Simulation summary

According to r2SCAN, cubic tetramanganese nitride (Mn4N) (Pm-3m) (remark: doubtful) has a formation energy from the elements of -0.21 eV/atom. Experiment gives Mn4N (Pm-3m) a formation enthalpy of -30.5 kcal/mol (ε, 298 K).
According to HSE06, La2CrAlO6 (P4/mmm) (remark: not the ground state; doubtful: it includes the strain energy of another functional's geometry) has a formation energy from the elements of -3.22 eV/atom.
At the r2SCAN level, La3RuSn (Fmmm) shows a formation energy from the elements of -0.52 eV/atom.
At the vdW-DF level, Ir2Pt2Cu3 (C2/m) (remark: doubtful: it includes the strain energy of another functional's geometry) shows a formation energy from the elements of 0.07 eV/atom.
According to PBEsol, rhombohedral In7PBi4Sb2 (R3m) has a formation energy from the elements of 0.02 eV/atom.
According to WC, tetragonal Rh2CoAl4 (P4/mmm) has a formation energy from the elements of -0.75 eV/atom.
According to WC, orthorhombic BaSrPt2Pb6 (Amm2) (remark: doubtful: it includes the strain energy of another functional's geometry) has a formation energy from the elements of -0.43 eV/atom.
At the r2SCAN level, orthorhombic NbWRuCu5 (Pmm2) shows a formation energy from the elements of 0.31 eV/atom.
According to AM05, LaZrAgN (Cmcm) (remark: doubtful: it includes the strain energy of another functional's geometry) has a formation energy from the elements of -0.97 eV/atom.
At the PBEsol level, Nb2Ga3 (P-1) (remark: doubtful: it relaxed to a cell whose proportions differ from the given one's by over 8%) shows a formation energy from the elements of -0.29 eV/atom.
According to vdW-DF-cx, tetragonal CaSnS2 (P4/nmm) (started as Pmn21) has a formation energy from the elements of -1.52 eV/atom.
According to r2SCAN, trigonal CuZnO2 (P3m1) has a formation energy from the elements of -1.06 eV/atom.
According to rVV10, C6H4F4I2N2 (P-1) has a formation energy from the elements of -0.49 eV/atom.
According to r²SCAN+rVV10, TaAu3 (Pmmn) has a formation energy from the elements of -0.03 eV/atom.
At the PET-OMat-S (machine-learned potential) level, rhombohedral Pb4Zn3S7 (R3m) (remark: doubtful: it relaxed to a cell whose proportions differ from the given one's by over 8%) shows a formation energy from the elements of -0.48 eV/atom.
According to RPA@r²SCAN, cubic scandium bismuthide (ScBi) (Pm-3m) has a formation energy from the elements of -0.48 eV/atom.